## B2H6 on an unpassivated Si(100) wafer surface, p(2×2) with buckled dimers, coverage 0.85 per nm², reacted: 1 of its B on 1 Si, 1 of its H on 1 Si, rearranged, and in the adsorbate 1 B-H bond opened
ωB97M-V//r²SCAN+rVV10 results
remark: the same calculation in r2SCAN+rVV10 missed its lab check; other products may be lower
reactive adsorption energy relative to the gas-phase molecule (negative = exothermic): -1.33 eV

## tBuCOOH adsorbed on dried amorphous SiO2, with strained, exposed Si and 1.4 free OH per nm², coverage 0.69 per nm², reacted: split into C5H9O2 (on Si) and H (on O), 1 O-H bond opened
ωB97M-V//r²SCAN+rVV10 results
remark: the same calculation in r2SCAN+rVV10 missed its lab check; one small patch, and a learned potential made the glass; the surface is metastable, as it has a lower form; other products may be lower
reactive adsorption energy relative to the gas-phase molecule (negative = exothermic): -3.01 eV